First-principles data

Calculations on AlInAs2(112) [zincblende (110)] on top of AlInN2(100) [wurtzite (11-20)] with r²SCAN+rVV10 yield a work of interfacial separation of 1.42 J m⁻², a smallest cross-interface atomic separation of 1.86 Å and a dipole potential step across the interface of 0.64 eV. Calculations on a film of praseodymium hexaboride (111) on indium nitride (10-10) with r²SCAN+rVV10 with HSE06 band edges (remark: this method failed a lab check: a barrier's change between two metals on one substrate; 4f levels left out) yield a ΦBn of -0.85 eV and a ΦBp of 1.54 eV. Calculations on chromium aluminum carbide (0001) on top of trigonal germanium dioxide (10-11) with r²SCAN+rVV10 (remark: this method failed a lab check: work of separation) yield a work of interfacial separation of 2.83 J m⁻². With a dielectric-dependent hybrid with spin–orbit coupling, we obtain for the junction between SrZr0.25Ge0.75O3 and K0.5Ag0.5TaO3, coherently strained to (001)-oriented K0.5Ag0.5TaO3 a ΔEv (SrZr0.25Ge0.75O3 relative to K0.5Ag0.5TaO3) of -0.180 eV, a theoretical energy gap of SrZr0.25Ge0.75O3 of 4.562 eV and a theoretical energy gap of K0.5Ag0.5TaO3 of 3.584 eV. Calculations on amorphous Al2Hf2O7 on GaSb with r²SCAN (remark: a learned potential made the glass; this method failed its lab check) yield a ρ (insulator) of 6.537 g cm⁻³ and an electronic dielectric constant of the gate insulator of 3.517. Calculations on a film of Ru2B3 on zinc telluride (110) with r²SCAN yield an areal energy density of the interface of 1.16 J m⁻². With r²SCAN+rVV10, we obtain for Re(0001) on WO3(010) (monoclinic tungsten trioxide structure) an interface distance d_int of 1.14 Å. With r²SCAN+rVV10 with HSE06 band edges, we obtain for the germanium(110)/copper gallium diselenide (110) interface (remark: this method missed its lab check) a ΔEc (Ge relative to CuGaSe2) of 0.26 eV.